First-principles data

Compound & System & Method & Remark & Result \\
\hline
CHC(O)O* → CC(O)O* + H* on Mo(321) & - & harmonic transition-state theory on rev-vdW-DF2 & this method missed its lab check on barriers & log10 of the forward rate constant in s⁻¹ (200 °C) 9.8; log10 of the forward rate constant in s⁻¹ (300 °C) 10.5; log10 of the forward rate constant in s⁻¹ (400 °C) 10.9; log10 of the backward rate constant in s⁻¹ (300 °C, per site at unit coverages) 4.6 \\
CH2NCCH(a) → CHCNCH(a) + H(a) on CoAl(110)-Al/Co & - & harmonic transition-state theory on r²SCAN+rVV10//rev-vdW-DF2 & the same calculation in rev-vdW-DF2 missed its lab check on barriers; the slab's lower magnetic state isn't used & log10 of the forward rate constant in s⁻¹ (200 °C) 10.8; log10 of the forward rate constant in s⁻¹ (300 °C) 11.3; log10 of the forward rate constant in s⁻¹ (400 °C) 11.6; log10 of the backward rate constant in s⁻¹ (300 °C, per site at unit coverages) 4.6; log10 of the reaction probability per collision from the gas (300 °C) 0.0 \\
elementary step Ru(CH3C(CH2)CHC(CH2)CH2)(ads) → Ru(ads) + CH3C(CH2)CHC(CH2)CH2(ads) on the Ru(10-15) surface & - & harmonic transition-state theory on RPBE//rev-vdW-DF2 & an earlier saddle may be higher; no saddle, and the path may rise further & log10 of the forward rate constant in s⁻¹ (200 °C) 5.0; log10 of the forward rate constant in s⁻¹ (300 °C) 6.3; log10 of the forward rate constant in s⁻¹ (400 °C) 7.2; log10 of the backward rate constant in s⁻¹ (300 °C, per site at unit coverages) 5.6 \\
surface reaction RhH(PF3)4_ads → RhH(PF3)3_ads + PF3_ads at the Al/Rh-terminated (110) surface of RhAl & - & harmonic transition-state theory on rev-vdW-DF2 & this method missed its lab check on barriers & log10 of the forward rate constant in s⁻¹ (200 °C) 6.6; log10 of the forward rate constant in s⁻¹ (300 °C) 7.7; log10 of the forward rate constant in s⁻¹ (400 °C) 8.5; log10 of the backward rate constant in s⁻¹ (300 °C, per site at unit coverages) -19.1; log10 of the reaction probability per collision from the gas (300 °C) -5.3 \\
reaction MoH2(Cp)* → MoH2* + (Cp)* on Si-terminated Mo3Si(110) & - & harmonic transition-state theory on rev-vdW-DF2 & this method missed its lab check on barriers & log10 of the forward rate constant in s⁻¹ (200 °C) -12.1; log10 of the forward rate constant in s⁻¹ (300 °C) -7.7; log10 of the forward rate constant in s⁻¹ (400 °C) -4.6; log10 of the backward rate constant in s⁻¹ (300 °C, per site at unit coverages) 6.9 \\
bond scission of adsorbed SiF3CH3 that gives CH3* and SiF3* on the Si-terminated (10-12) surface of TaSi2 & - & harmonic transition-state theory on RPBE//rev-vdW-DF2 & - & log10 of the forward rate constant in s⁻¹ (200 °C) -11.4; log10 of the forward rate constant in s⁻¹ (300 °C) -7.5; log10 of the forward rate constant in s⁻¹ (400 °C) -4.7; log10 of the backward rate constant in s⁻¹ (300 °C, per site at unit coverages) -5.3; log10 of the reaction probability per collision from the gas (300 °C) -24.0 \\
reaction Ti(CH3)Cl3* + SiH3* → Ti(CH3)Cl2* + SiH3Cl* on Si-terminated C49-TiSi2(021) (axes a < c < b) & - & harmonic transition-state theory on optB88-vdW//rev-vdW-DF2 & the same calculation in rev-vdW-DF2 missed its lab check on barriers; the barrier may be too low, as DFT didn't follow the whole path; DFT didn't follow the whole path & log10 of the forward rate constant in s⁻¹ (200 °C, per site at unit coverages) -2.6; log10 of the forward rate constant in s⁻¹ (300 °C, per site at unit coverages) -0.3; log10 of the forward rate constant in s⁻¹ (400 °C, per site at unit coverages) 1.3 \\
reaction Al(Me-amd)(CH3)2* → Al(CH3)2* + Me-amd* on Cu(111) & Me-amd: N,N'-dimethylacetamidinate & harmonic transition-state theory on r²SCAN+rVV10//rev-vdW-DF2 & the same calculation in rev-vdW-DF2 missed its lab check on barriers & log10 of the forward rate constant in s⁻¹ (200 °C) 8.2; log10 of the forward rate constant in s⁻¹ (300 °C) 9.3; log10 of the forward rate constant in s⁻¹ (400 °C) 10.0; log10 of the backward rate constant in s⁻¹ (300 °C, per site at unit coverages) 11.5; log10 of the reaction probability per collision from the gas (300 °C) -0.1 \\
H loss from SiH2* to give SiH* and H* on the Si-terminated (210) facet of TiSi (axis convention b < c < a) & - & harmonic transition-state theory on rev-vdW-DF2 & this method missed its lab check on barriers & log10 of the forward rate constant in s⁻¹ (200 °C) 7.6; log10 of the forward rate constant in s⁻¹ (300 °C) 8.7; log10 of the forward rate constant in s⁻¹ (400 °C) 9.4; log10 of the backward rate constant in s⁻¹ (300 °C, per site at unit coverages) 10.4 \\
CH3C* dissociation into CH3* and C* on W(110) & - & harmonic transition-state theory on rev-vdW-DF2 & this method missed its lab check on barriers & log10 of the forward rate constant in s⁻¹ (200 °C) -4.6; log10 of the forward rate constant in s⁻¹ (300 °C) -1.5; log10 of the forward rate constant in s⁻¹ (400 °C) 0.7; log10 of the backward rate constant in s⁻¹ (300 °C, per site at unit coverages) -0.9 \\
reaction Mo(N(CH3)2)(NH2)* → Mo(N(CH3)2)(NH)* + H* on Mo/N-terminated β-Mo2N(001) & - & harmonic transition-state theory on rev-vdW-DF2 & this method missed its lab check on barriers & log10 of the forward rate constant in s⁻¹ (200 °C) 2.6; log10 of the forward rate constant in s⁻¹ (300 °C) 4.5; log10 of the forward rate constant in s⁻¹ (400 °C) 5.8; log10 of the backward rate constant in s⁻¹ (300 °C, per site at unit coverages) 1.7 \\
Langmuir–Hinshelwood step cyclo[CH2CH2CHCHCH2CHCHCH](a) + O(a) → cyclo[CCH2CH2CHCHCH2CHCH](a) + OH(a) over Rh(211) & - & harmonic transition-state theory on rev-vdW-DF2 & this method missed its lab check on barriers & log10 of the forward rate constant in s⁻¹ (200 °C, per site at unit coverages) 2.3; log10 of the forward rate constant in s⁻¹ (300 °C, per site at unit coverages) 4.1; log10 of the forward rate constant in s⁻¹ (400 °C, per site at unit coverages) 5.4; log10 of the backward rate constant in s⁻¹ (300 °C, per site at unit coverages) 0.3 \\
the reaction CHCHCHCHCCHC* → CCHCHCHCCHC* + H* on Ir(111) & - & harmonic transition-state theory on RPBE//rev-vdW-DF2 & - & log10 of the forward rate constant in s⁻¹ (200 °C) 7.9; log10 of the forward rate constant in s⁻¹ (300 °C) 8.9; log10 of the forward rate constant in s⁻¹ (400 °C) 9.5; log10 of the backward rate constant in s⁻¹ (300 °C, per site at unit coverages) 7.0 \\
reaction Al(CH3)2Cl* → Al(CH3)2* + Cl* on Al-terminated γ-TiAl(110) precovered with 8.8 Cl per nm² & lateral cell area: 1.37 nm² & harmonic transition-state theory on RPBE//rev-vdW-DF2 & the surface itself rearranges; the layer rearranges into a lower form than its reference; an adsorbed state may be short-lived; the barrier may be far too high, as the path may not begin at the reactant's lowest pose; counts from the reactant's rearranged layer; the search may have missed a lower arrangement of the layer; may include a further rebuilding of the surface; the layer is metastable; getting through the layer probably has a higher barrier; may be too fast, as any rise to the separated fragments isn't counted; the reactant is unbound in this method, so this means little & log10 of the forward rate constant in s⁻¹ (200 °C) -17.8; log10 of the forward rate constant in s⁻¹ (300 °C) -13.0; log10 of the forward rate constant in s⁻¹ (400 °C) -9.6 \\
the reaction SiBr2N(CH3)2* → SiBrN(CH3)2* + Br* on Si-terminated NbSi2(10-12) & - & harmonic transition-state theory on optB88-vdW//rev-vdW-DF2 & the same calculation in rev-vdW-DF2 missed its lab check on barriers & log10 of the forward rate constant in s⁻¹ (200 °C) 9.0; log10 of the forward rate constant in s⁻¹ (300 °C) 9.7; log10 of the forward rate constant in s⁻¹ (400 °C) 10.2; log10 of the backward rate constant in s⁻¹ (300 °C, per site at unit coverages) 5.8 \\
SiCl2I* → SiCl2* + I* step on ruthenium/silicon-terminated CsCl-type RuSi(110) & - & harmonic transition-state theory on r²SCAN+rVV10//rev-vdW-DF2 & the same calculation in rev-vdW-DF2 missed its lab check on barriers; the saddle has no imaginary mode on a rigid slab & log10 of the forward rate constant in s⁻¹ (200 °C) 10.5; log10 of the forward rate constant in s⁻¹ (300 °C) 10.9; log10 of the forward rate constant in s⁻¹ (400 °C) 11.2; log10 of the backward rate constant in s⁻¹ (300 °C, per site at unit coverages) 9.1 \\